DFT results

compound & symmetry & method & rigidity modulus [GPa] & elastic modulus [GPa] \\
\hline
Sn2AsTe & R-3m & r2SCAN+rVV10 & 22 & 58 \\